Compound; Space group; Method; Remark; ΔE_mix vs. P42/mnm VO₂ and P42/mnm HfO₂ [meV/atom]
Hf3VO8; Immm; PBEsol; doubtful: the cell and its end members may not have kept one structure; 70.35